formula; system; theory; remark; mean Br-La ICOHP (added Br bonded to 3 La) [eV]; mean Br-La bond order ICOBI (added Br bonded to 3 La)
initially bare hexagonal La2O3(0001), after adsorbing 7.5 HBr per nm²; 1.20 nm² cell; r²SCAN+rVV10; "a rebuilt layer, which a real surface needn't reach; from a provisional projection"; -2.02; 0.35